Q: What does PBE give for orthorhombic Ca3AsSb (No. 25) (+1% isotropic strain within the (001) plane) (remark: doubtful)?
A: The mean high-frequency relative permittivity is 6.685 and the static refractive index n(0) averaged over directions is 2.586.

Task: estimate the PBEsol result for ZnTe (F-43m) (remark: doubtful).
Answer: mean high-frequency relative permittivity 9.123 and static refractive index n(0) averaged over directions 3.021
Experimentally, ZnTe (F-43m) has an electronic permittivity of 7.28 (300 K) and a refractive index of 2.7 (cubic, at 10600 nm).